First-principles data

compound, symmetry, system, theory, remark, net spin moment [μB/atom], lab value
Fe1 N2, Pnnm, -, DFT-LDA, -, 0.0, -
Cr1 In1 O2, R-3m, -, HSE06 hybrid DFT, -, 0.8, -
Ca1 Ni4 O8, R-3m, -, v2-sregTM, -, 0.1, -
Ba3Mn2O8, R-3m, -, PBEsol+U, -, 0.3, -
Mg3 Nd1, Fm-3m, -, SOGGA, -, 0.9, -
Cu2Sb-type MnAlGe, P4/nmm, at 10 GPa, DFT (PBEsol), -, 0.6, "MnAlGe (Cu2Sb type, P4/nmm) at ambient pressure: saturation moment per atom = 0.567 μB (spontaneous moment)"
B2 CoZr, Pm-3m, -, DFT (PBEsol), not the ground state, 0.2, -
Sr4MnPdO6, C2/m, -, DFT-LDA, -, 0.3, -
Mn1 O8 Sn2 Ti1, Immm, -, DFT-LDA, -, 0.2, -
Fe1 In1 Nb1 Ni1, Imm2, -, r2SCAN meta-GGA, -, 0.5, -
C6 Mn2 P6 Ru1, P-31m, -, LAK, not the ground state, 0.7, -
Mn2 Sb2 Sr1, P-3m1, under biaxial strain of +1% in the (0001) plane, r2SCAN+SOC, not the ground state, 1.8, -
Mn2Co3Al, Cmmm, +2.25% biaxial strain in the (100) plane, HSEsol, -, 2.0, -
VAu, P4/nmm, -, LDA (VWN), -, 0.2, -
ScCo4Au, F-43m, -, DFT-LDA, -, 0.8, -
Fe5 S4, I4/m, -, DFT-LDA, -, 1.6, -
Cl2 Cu1 O2 Sn2, C2/m, -, r2SCAN+rVV10, -, 0.1, -
Fe1 Mn3 Ni2, P4/mmm, -, optB86b-vdW, -, 1.9, -
Lu1 Mn2 O6, P-31m, -, BEEF-vdW, -, 0.6, -
Ga4 Mn1, Im-3m, -, HISS, -, 0.0, -
Mo1 O8 W3, Pm-3m, -, PBEsol+SOC, "doubtful: a missing or small moment may come from starting with too little spin, or none", 0.0, -
Fe1 Mn2 Pb1, P4/mmm, -, DFT (PBEsol), -, 2.0, -
Mo1 Re2 S4 Se2, P-6m2, -, optB86b-vdW, -, 0.0, -
Au1 Ir2, Fd-3m, -, PBEsol+SOC, -, 0.0, -